First-principles data

Within PET-OMat-S+D3(BJ) (machine-learned potential), ZrMoWO8 (P3m1, trigonal) is found to have a bulk modulus B0 of 34 GPa.
Within SevenNet-l3i5 (machine-learned potential), TaW3GeSi7 (P4mm, tetragonal) is found to have a bulk modulus B0 of 214 GPa.
Within rVV10, Ti3S4Te2 (C2/m, monoclinic) is found to have a bulk modulus B0 of 30 GPa.
Cd3ZnS3Te (R3m) was studied in PET-MAD-S 1.6 (machine-learned potential), where its bulk modulus B0 equals 56 GPa.
Mo4S2Te3Se3 (Pm, monoclinic) was studied in rVV10, where its bulk modulus B0 equals 48 GPa.
Co2Pt4Ni3 (C2/m, monoclinic) was studied in DFT-PBEsol, where its bulk modulus B0 equals 249 GPa.
GaGe3C3N (Pm) was studied in hybrid DFT (HSE06), where its bulk modulus B0 equals 195 GPa.
Ag2Cu3Al5 (Cm, monoclinic) was studied in PET-OMat-S (machine-learned potential), where its bulk modulus B0 equals 96 GPa.
Within DFT-PBEsol, PbGe5Se6 (P-62m, hexagonal) is found to have a bulk modulus B0 of 56 GPa.
Within DFT-PBEsol, Zn2GaPN4 (I-4, tetragonal) is found to have a bulk modulus B0 of 195 GPa.
Within PET-OMat-S (machine-learned potential), VGa3 (I4/mmm, tetragonal) is found to have a bulk modulus B0 of 113 GPa.
Within EAM (force field), Co3Ag2Al (C2/m, monoclinic) is found to have a bulk modulus B0 of 141 GPa.
Cs5CuSb2 (R-3m, rhombohedral) was studied in DFT-PBEsol, where its bulk modulus B0 equals 14 GPa.
TaNb2CrN2 (P4/nmm, tetragonal) was studied in MACE-MPA-0 (machine-learned potential), where its bulk modulus B0 equals 290 GPa.
Within MACE-MPA-0 (machine-learned potential), Fe6Al2GaB6 (C2/m, monoclinic) is found to have a bulk modulus B0 of 207 GPa.
Within PET-OMat-S (machine-learned potential), W2Pd (P4/nmm, tetragonal) is found to have a bulk modulus B0 of 250 GPa.
Within DFT-PBEsol, K4SrCd3Bi4 (I-42m, tetragonal) is found to have a bulk modulus B0 of 20 GPa.
Within PET-OMat-S (machine-learned potential), Ti4MoCo3 (P4/mmm) is found to have a bulk modulus B0 of 161 GPa.
Within PET-OMat-S (machine-learned potential), Fe6CoPt (P4/mmm, tetragonal) is found to have a bulk modulus B0 of 166 GPa.
Within PET-OMat-S (machine-learned potential), Y4TeSe2 (R-3m, rhombohedral) is found to have a bulk modulus B0 of 62 GPa.
Pt7Zn2 (P-31m) was studied in DFT-PBEsol, where its bulk modulus B0 equals 252 GPa.
Within PET-MAD-S 1.6 (machine-learned potential), MgZn3Se2Te2 (Cm, monoclinic) is found to have a bulk modulus B0 of 48 GPa.
HfTi2C3 (I4/mmm, tetragonal) was studied in DFT-PBEsol, where its bulk modulus B0 equals 254 GPa.
Mg3Y2 (P4/mmm, tetragonal) was studied in DFT-PBEsol, where its bulk modulus B0 equals 43 GPa.